Task: estimate the LDA result for Co1 W5 [Cmmm, No. 65] (2.5 GPa).
Answer: mean density of states in a window of roughly ±0.2 eV centred on E_F 0.968 states/eV per atom, spin polarization around the Fermi energy -17.48 % and largest local magnetic moment (spin contribution) 1.002 μB

Task: estimate the r2SCAN result for Cu1 In4 [I4/mmm, No. 139] (uniaxial strain ε = +3% along [100]).
Answer: mean density of states in a window of roughly ±0.2 eV centred on E_F 0.379 states/eV per atom